DFT results

Within r2SCAN meta-GGA, Cu2La (P6/mmm) is found to have a highest phonon frequency of 194 cm-1, a mean phonon frequency of 113 cm-1, a Debye temperature of the mean phonon frequency of 217 K, a widest phonon gap of 0 cm-1, a zero point energy of 21.0 meV/atom and an isochoric specific heat at 298 K of 0.274 J/(g K).